DFT results

Compound  Case  Functional  Remark  Result
polar orthorhombic (Pca21) ZrO2 with Ce on 6.25% of the cation sites  (001) film at -3% biaxial strain, one quasi-random Zr30Ce2O64 cell, uniform polarization reversal through the tetragonal structure  DFT-r2SCAN  not checked against measurements  ferroelectric switching barrier 36.3 meV per formula unit; E_reversed − E_initial (dopants fixed in place) 2.9 meV per formula unit; P_sp (half the switching charge along c) 59.3 μC/cm2
Pca2₁ ZrO2 with 3.12% Sr on cation sites, compensated by vacancies on 1.56% of O sites  (001)-oriented film at +1% biaxial strain, single Zr31SrO63 special quasirandom structure, lowest unconstrained polarization-switching path found for 32 formula units  DFT-PBEsol  not checked against measurements  ferroelectric switching barrier 26.7 meV per formula unit
polar orthorhombic (Pca21) HfO2 with Nb on 6.25% of the cation sites and N on 3.12% of the anion sites  stress-free, one quasi-random Hf30Nb2O62N2 cell, uniform polarization reversal with oxygen crossing the cation planes, through Pbcm  r2SCAN+rVV10  not checked against measurements  ferroelectric switching barrier 162.4 meV per formula unit; E_reversed − E_initial (dopants fixed in place) 6.7 meV per formula unit; P_sp (half the switching charge along c) 67.6 μC/cm2
Pca21 Sr:ZrO2 (6.25% Sr on the cation sublattice, 3.12% compensating V_O on the O sublattice, dopants filling adjacent (001) cation planes in sequence)  unstressed, Zr30Sr2O62 simulation cell, polarization switching of 32 f.u. along the lowest unconstrained path identified  DFT-PBEsol  not checked against measurements  ferroelectric switching barrier 52.2 meV per formula unit
wurtzite ZnO with Mg on 16.7% of the cation sites  (0001) film at -1% biaxial strain, one quasi-random Zn40Mg8O48 cell, lowest unconstrained path found for polarization reversal in 48 formula units  r2SCAN+rVV10  not checked against measurements  ferroelectric switching barrier 67.7 meV per formula unit
Pca2₁ Hf0.5Zr0.5O2 with 6.25% La on cation sites, compensated by vacancies on 1.56% of O sites  uniform switching with polar-spacer interchange, (111) film, ε_biax = -3%, one quasirandom Hf15Zr15La2O63 cell  r2SCAN+rVV10  not checked against measurements  ferroelectric switching barrier 40.8 meV per formula unit; E_reversed − E_initial (dopants fixed in place) 35.8 meV per formula unit; P_sp (half the switching charge along c) 48.2 μC/cm2; spontaneous polarisation normal to the film surface, P_s,⊥ 29.1 μC/cm2
polar orthorhombic (Pca21) ZrO2 with Y on 6.25% of the cation sites and compensating vacancies on 1.56% of the O sites  (001) film at +1% biaxial strain, one quasi-random Zr30Y2O63 cell, lowest unconstrained path found for polarization reversal in 32 formula units  HSE06 on r2SCAN+rVV10 geometries  not checked against measurements  ferroelectric switching barrier 10.0 meV per formula unit
wurtzite Al0.83Sc0.17N doped with 8.33% Lu on the cation sites  0 GPa, one Al36Sc8Lu4N48 quasirandom supercell, spatially uniform +P to −P switching through P6_3/mmc  DFT-r2SCAN  not checked against measurements  ferroelectric switching barrier 149.3 meV per formula unit; E_reversed − E_initial (dopants fixed in place) 3.9 meV per formula unit; P_sp (half the switching charge along c) 116.2 μC/cm2
wurtzite GaN alloyed with Zn and Si at 16.7% and 16.7% of the cation sites, respectively  0 GPa, one Ga32Zn8Si8N48 quasirandom supercell, spatially uniform +P to −P switching through P6_3/mmc  DFT-PBEsol  not checked against measurements  ferroelectric switching barrier 450.0 meV per formula unit; E_reversed − E_initial (dopants fixed in place) 1.6 meV per formula unit; P_sp (half the switching charge along c) 136.9 μC/cm2
wurtzite AlN with In on 8.33% of the cation sites, with the dopants confined to every second basal plane  stress-free, Al44In4N48 cell, uniform polarization reversal through the layered hexagonal structure  DFT (LDA)  not checked against measurements  ferroelectric switching barrier 249.0 meV per formula unit; E_reversed − E_initial (dopants fixed in place) 0.0 meV per formula unit; P_sp (half the switching charge along c) 134.2 μC/cm2
wurtzite ZnO with Be on 8.33% of the cation sites  stress-free, one quasi-random Zn44Be4O48 cell, lowest unconstrained path found for polarization reversal in 48 formula units  HSE06 on r2SCAN+rVV10 geometries  not checked against measurements  ferroelectric switching barrier 50.2 meV per formula unit
wurtzite AlN with Ge on 12.5% of the cation sites and compensating vacancies on 4.17% of the cation sites  stress-free, one quasi-random Al40Ge6N48 cell, lowest unconstrained path found for polarization reversal in 48 formula units  DFT-r2SCAN  not checked against measurements  ferroelectric switching barrier 80.5 meV per formula unit
Pca2₁ Hf0.5Zr0.5O2 with 6.25% Sc on cation sites, compensated by vacancies on 1.56% of O sites  uniform switching with polar-spacer interchange, (111) film, ε_biax = 0%, one quasirandom Hf15Zr15Sc2O63 cell  DFT-r2SCAN  not checked against measurements  ferroelectric switching barrier 52.6 meV per formula unit; E_reversed − E_initial (dopants fixed in place) 12.4 meV per formula unit; P_sp (half the switching charge along c) 48.4 μC/cm2
polar orthorhombic (space group No. 29) HfO2 co-substituted with Al (6.25% of cation sites) and Ce (3.12% of cation sites) plus compensating O-site vacancies (1.56% of O sites)  zero external stress, single Hf29Al2CeO63 SQS cell, concerted ferroelectric switching via tetragonal geometry  DFT-PBEsol  not checked against measurements; the tetragonal structure is distorted  ferroelectric switching barrier 47.6 meV per formula unit; E_reversed − E_initial (dopants fixed in place) 16.7 meV per formula unit; P_sp (half the switching charge along c) 46.3 μC/cm2
wurtzite AlN with Lu on 33.3% of the cation sites  (0001) film at +2% biaxial strain, one quasi-random Al32Lu16N48 cell, uniform polarization reversal through the layered hexagonal structure  DFT-PBEsol  not checked against measurements  ferroelectric switching barrier 167.8 meV per formula unit; E_reversed − E_initial (dopants fixed in place) 1.5 meV per formula unit; P_sp (half the switching charge along c) 94.6 μC/cm2
Al0.67Sc0.33N (wurtzite), Ge content 18.8% of cation sites, compensating cation vacancies 6.25% of cation sites  σ = 0, Al20Sc16Ge9N48 SQS (one configuration), lowest path found for P reversal of 48 f.u., no constraint on the path  DFT-PBEsol  not checked against measurements  ferroelectric switching barrier 48.4 meV per formula unit